PET-OMat-S (machine-learned potential) predicts that trigonal Hg2CdSeTe2 [#156] has a wavenumber of the lowest-lying optical phonon at the Brillouin zone centre (negative if imaginary) of 22.03 cm^-1.

MEAM (force field) gives CrCo8 [I4/mmm] a wavenumber of the lowest-lying optical phonon at the Brillouin zone centre (negative if imaginary) of 142.7 cm^-1.

DFT-PBEsol gives monoclinic Sn2HgC3N6 [#12] a wavenumber of the lowest-lying optical phonon at the Brillouin zone centre (negative if imaginary) of -87.95 cm^-1.

DFT (LDA) predicts that gray As [R-3m] (+1.2% biaxial strain in the (0001) plane) has a wavenumber of the lowest-lying optical phonon at the Brillouin zone centre (negative if imaginary) of 152.1 cm^-1.

PET-OMat-S (machine-learned potential) gives tetragonal WNi4Al3 [#139] a wavenumber of the lowest-lying optical phonon at the Brillouin zone centre (negative if imaginary) of 94.04 cm^-1.

r²SCAN+D3(BJ) predicts that triclinic C8H6BrN3O2 [#2] (P = 2 GPa) has a wavenumber of the lowest-lying optical phonon at the Brillouin zone centre (negative if imaginary) of 53.47 cm^-1.

MACE-MPA-0 (machine-learned potential) predicts that triclinic Co2Cu2NiAl5 [#2] has a wavenumber of the lowest-lying optical phonon at the Brillouin zone centre (negative if imaginary) of 89.11 cm^-1.

DFT-PBEsol gives rhombohedral Ba4AsO6 [#167] a wavenumber of the lowest-lying optical phonon at the Brillouin zone centre (negative if imaginary) of -436.8 cm^-1.